Calculated properties

| Compound | Symmetry | Theory | Result |
|---|---|---|---|
| KNiAu3(CN)6 | P312 | DFT (r2SCAN) | μ_Ni 1.68 Bohr magnetons |
| SnFeLi₂O₄ | C2/c, #15 | r2SCAN+U | largest sphere-integrated spin magnetic moment 3.42 Bohr magnetons; energy difference E_non-AM − EAM between the most stable non-altermagnetic and altermagnetic orders -2.6 meV per magnetic atom |
| La3Y4Te8 | C2/m | r2SCAN+rVV10 | bulk resistivity times mean free path along the axis where the product is largest 25.1 ×10⁻¹⁶ Ω m² |
| Y3In3Al | C2/m | DFT (r2SCAN) | average QTAIM charge of Y 1.53 e; average QTAIM charge of In -1.50 e; average QTAIM charge of Al -0.10 e |